Calculated properties

## Hf₃SiO₈ (P4̄3m)
DFT-HSE06 results
calculated least direct gap: 6.07 eV

## Re3Se4Br (P21/c)
DFT-HSE06 results
calculated least direct gap: 2.22 eV

## Ca2HfO4 (Pbam)
DFT-HSE06 results
calculated least direct gap: 5.47 eV
calculated band gap with spin-orbit coupling: 5.46 eV

## MnPdF₆ (R3̄)
DFT-HSE06 results
calculated least direct gap: 3.53 eV